Calculated properties

rev-vdW-DF2 predicts that SiH4_ads + Cl_ads → SiH3_ads + HCl_ads on mixed Ni/Si-terminated NiSi(111) pre-covered with 6.9 Cl per nm² (periodic surface cell of 1.16 square nanometres) (remark: not checked against measurements; the layer rearranges into a higher form than its reference, and a lower one may exist) has a surface reaction energy ΔE, each adsorbate in its own cell of 0.27 eV.
DD-RSH-CAM predicts that Cr incorporated on the Al sublattice (Cr_Al) in Al7BN8 in Cm, monoclinic (alloy with ordered site occupancy, 4b crystallographic site with 4 adjacent nitrogen atoms, 1.90 Å away on average) (remark: less sure for a partly filled d or f shell; a charge may not be stable; this method missed its lab check) has a transition level ε(2+/3+) measured from the VBM of 0.10 eV and a transition level ε(2+/3+) measured down from the CBM of 5.79 eV.